DFT results

[DFT-PBEsol] B2 LiHg: theoretical density = 9.771 g/cc, cell length a = 3.279 angstrom [experiment: a = 3.294 Å (CsCl type (B2))]
[DFT-PBE] cobalt nickel silicide (Co₃NiSi₈) (C2/m), -3.6% uniaxial strain along [001]: distance from nickel to the furthest atom in its first coordination sphere = 2.353 angstrom, avg. transverse strain εT = 1.201 %
[DFT-PBEsol] Hf-Ta compound HfTa₃ (Cmmm), -1.5% uniaxial strain along [001]: distance from tantalum to the furthest atom in its first coordination sphere = 3.394 angstrom, avg. transverse strain εT = 0.565 %
[DFT-PBEsol] gallium aluminum oxide (GaAlO₃) (Pm-3m): Poisson's ratio (Voigt–Reuss–Hill average) = 0.327, polycrystalline longitudinal sound velocity = 7.487 km/s, transverse sound velocity vt of the polycrystalline aggregate = 3.795 km/s, θD from the mean sound velocity = 595.5 K